Calculated properties

Q: What does r²SCAN+rVV10 shifted to the HSE06 gap give for C6H18Cl2N2O2Zn (space group P21)?
A: The n∞ is 1.57, the electronic dielectric constant is 2.45, the index of refraction n for 589 nm light is 1.58, the long-wavelength birefringence is 0.028, the birefringence at 589 nm is 0.029 and the Abbe no. is 61.

Q: What does r2SCAN meta-GGA give for HfFe4Ge6 (space group I-42m)?
A: The magnetic moment per atom is 0.0 μB per atom.

Task: estimate the r2SCAN meta-GGA result for K3Hg2ZnF9 (space group P-3m1).
Answer: shortest Zn–F bond length 2.01 Å, shortest Hg–F bond length 2.26 Å and shortest K–F bond length 3.03 Å

Q: What does r²SCAN+rVV10 give for the 121Sb Mössbauer spectrum of chalcostibite CuSbS2 (space group Pnma)?
A: The Sb isomer shift relative to InSb is -5.18 mm/s, the Sb quadrupole coupling constant is 10.72 mm/s, the electric field gradient (EFG) Vzz at antimony nuclei is -24.5 ×10²¹ V/m² and the EFG asymmetry parameter η at the Sb site is 0.11.

Q: What does r²SCAN+rVV10 give for C18H14F4N2O2 (space group P-1)?
A: The effective mass of electrons is 8.70 mₑ.

Task: estimate the r2SCAN meta-GGA result for Sr3Pt3Ga8 (space group C2/m).
Answer: imaginary part of the interband dielectric function at 0.5 eV 66, imaginary part of the interband dielectric function at 0.75 eV 56, imaginary part of the interband dielectric function at 1 eV 41, imaginary part of the interband dielectric function at 1.25 eV 40, imaginary part of the interband dielectric function at 1.5 eV 29 and imaginary part of the interband dielectric function at 2 eV 23

Task: estimate the r²SCAN+rVV10 result for C6H4BaN2O5 (space group P-1).
Answer: modulus of rigidity 9.7 GPa, elastic modulus (E) 25.9 GPa, Poisson coefficient 0.34, ρ 2.62 g cm⁻³, bulk modulus 25.0 GPa and universal elastic anisotropy (AU) 1.7

Task: estimate the r²SCAN+rVV10 result for the 193Ir Mössbauer spectrum of KNiIrBr6 (space group P312).
Answer: Ir isomer shift δ (vs. Ir metal) -1.92 mm/s

Q: What does r²SCAN+rVV10 give for CsCaNpCl6 (space group P-31c)?
A: The electron DOS effective mass is 29 mₑ, the Nc at room temperature is 3.9e+21 cm⁻³, the energy distance to the next-lowest conduction band with the same spin orientation is 0.00 eV, the energy separation to the opposite-spin conduction band minimum is 0.84 eV, the hole density-of-states effective mass is 23 mₑ and the valence-band effective DOS at room temperature is 2.8e+21 cm⁻³.

Q: What does r2SCAN meta-GGA give for La2Pt3InSn4 (space group P-4m2)?
A: The number of electrons in occupied 5d states per La atom is 2.1, the EF-referenced center of mass of the occupied La 5d partial DOS is -2.46 eV, the number of electrons in occupied 4f states per La atom is 0.2, the EF-referenced center of mass of the occupied La 4f partial DOS is -1.64 eV, the number of electrons in occupied 5d states per Pt atom is 9.1 and the EF-referenced center of mass of the occupied Pt 5d partial DOS is -3.60 eV.

Task: estimate the r2SCAN meta-GGA result for RbY(SeO4)2 (space group P-3m1).
Answer: conduction-band effective mass parallel to the ab plane 0.53 mₑ and effective electron mass in the c direction 0.85 mₑ

Task: estimate the r2SCAN meta-GGA result for WCo6Al5 (space group Cmmm) (remark: metallic, and in good metals electrons carry most of the heat).
Answer: Pugh ratio (K/G) 1.66, longitudinal acoustic velocity 6.61 km/s, S-wave velocity VS 3.82 km/s, mean acoustic wave velocity 4.24 km/s, Debye temperature TD 553 K and minimum phonon thermal conductivity 1.5 W/m-K

Task: estimate the r2SCAN meta-GGA result for Cs3CaF7 (space group Cm).
Answer: distance to the convex hull 91 meV per atom, cohesive energy of the solid 3.66 eV/atom and ρ 3.62 g cm⁻³

Task: estimate the r2SCAN meta-GGA result for CaAgAu2 (space group Pmmn).
Answer: shortest Ag–Au bond length 2.93 Å and shortest Ca–Au bond length 3.02 Å

Task: estimate the r2SCAN meta-GGA result for Cu4Au3Ga4 (space group P1).
Answer: ratio of absorption cross-section to particle volume for a small sphere suspended in water at wavelengths of 400 to 700 nm 17 μm²/μm³ and ratio of absorption cross-section to particle volume for a small sphere suspended in water at wavelengths of 700 to 1350 nm 1.7 μm²/μm³

Task: estimate the r2SCAN meta-GGA result for Sc4Ru3Ge (space group R-3m).
Answer: 450 nm reflectance 43 %, 550 nm reflectance 42 %, 633 nm reflectance 50 % and 650 nm reflectance 51 %

Q: What does r2SCAN meta-GGA give for Ti2Ta4Ga3C3 (space group C2/c)?
A: The V/N is 14 A^3/atom.

Q: What does r²SCAN+rVV10 give for 121Sb Mössbauer spectroscopy of monoclinic MnSb2S4?
A: The average Mössbauer isomer shift (IS) referenced to InSb is -6.34 mm/s.

Q: What does r2SCAN meta-GGA give for HfPdCuAl (space group F-43m)?
A: The formation energy per atom is -0.6 eV/atom.

Q: What does r2SCAN meta-GGA give for Ba2Pd6AuB (space group R-3m)?
A: The V/N is 20 A^3/atom.

Task: estimate the r2SCAN meta-GGA result for YInV2O8 (space group I-4m2).
Answer: slope of Eg versus pressure 32.5 meV/GPa, computed ∂Eg/∂(ln V) -4.87 eV, computed direct band gap deformation potential ∂Eg,dir/∂ln V -4.87 eV and bulk modulus 150 GPa

Q: What does r2SCAN meta-GGA give for RbNaF2 (space group P4/nmm)?
A: The average QTAIM atomic volume of Rb is 27.2 Å3, the average QTAIM atomic volume of Na is 7.8 Å3 and the average QTAIM atomic volume of F is 18.1 Å3.

Task: estimate the r2SCAN meta-GGA result for Y2IrSn6 (space group Cmmm).
Answer: number of electrons in occupied 5p states per Sn atom 2.6 and EF-referenced center of mass of the occupied Sn 5p partial DOS -2.95 eV

Task: estimate the r²SCAN+rVV10 shifted to the HSE06 gap result for C2H12GaN2O11P3 (space group Cc).
Answer: threshold energy for direct absorption of 1 per micrometer 7.70 eV, computed offset of the absorption onset above the band gap 0.70 eV, threshold energy for direct absorption of 10 per micrometer 8.76 eV, α at 589 nm (direct transitions only) 0.00 per μm and ideal solar conversion efficiency of a 0.5 micron thick PV cell without phonon-assisted absorption 0.0 %